Computed values

formula & space group & theory & volume [Å3/atom] \\
\hline
RhGe2 (rhodium germanide) & Fm-3m & PET-OMAD-S (machine-learned potential) & 17 \\
Ti6AgGe (titanium silver germanide) & P-6m2 & r2SCAN+SOC & 16 \\